| Crystal | Space group | System | Theory | Remark | ⁶⁹Ga nuclear quadrupole coupling eQV_zz/h [MHz] | net unpaired spin inside the atomic Voronoi polyhedron [electrons] |
|---|---|---|---|---|---|---|
| monoclinic ZnGaInO<sub>4</sub> | P2/m | nearest-neighbor Sn<sub>Ga</sub>–N<sub>O</sub> pair, Ga and Zn ordered in rows, charge +1, spin 1/2, on the O site with 2 Ga and 2 Zn at a mean 2.03 Å, about C1 symmetry, nucleus: Ga with 4 O at 1.86 to 2.23 Å and 1 N at 1.92 Å, 1.92 Å from the atom with the most spin | PBEsol on HSE06 geometries | - | 16.6 | -0.006 |
| wurtzite GaN | - | nearest-neighbor N<sub>i</sub>–B<sub>Ga</sub> pair, charge 0, spin 1/2, about Cs symmetry, nucleus: Ga with 4 N at 1.94 to 1.97 Å, 4.28 Å from the atom with the most spin, mean of 2 alike | r2SCAN on HSE06 geometries | - | 5.12 | 0.004 |
| β-Ga<sub>2</sub>O<sub>3</sub> | - | Fe<sub>Ga</sub>, charge +1, spin 2, on the Ga site with 6 O at a mean 2.00 Å, about C1 symmetry, nucleus: Ga with 4 O at 1.82 to 1.90 Å, 3.32 Å from the atom with the most spin | PBEsol on HSE06 geometries | the ground state is unsure | 21.2 | 0.007 |
| rutile (TiO<sub>2</sub>) | - | Ga<sub>Ti</sub>, charge +1, spin 1, about Cs symmetry, nucleus: Ga with 6 O at 1.93 to 2.02 Å, part of the defect, 2.02 Å from the atom with the most spin | DD-PBE0 on HSE06 geometries | - | 5.51 | -0.011 |